{"formula": "ordered In0.5Al0.5As0.375Sb0.625", "sg": "Fmm2", "case": "neutral As-on-Al antisite (next to 2 As and 2 Sb), 32-atom supercell", "xc": "LDA", "calculated energy gap between occupied and unoccupied states [eV]": 0.000}
{"formula": "AuGaSe2", "sg": "P42/m", "case": "As substituting for Se, 1 in 16", "xc": "HISS", "calculated energy gap between occupied and unoccupied states [eV]": 1.842, "net spin magnetic moment per cell [μB]": 1, "highest spin magnetic moment among all atomic sites [μB]": 0.373}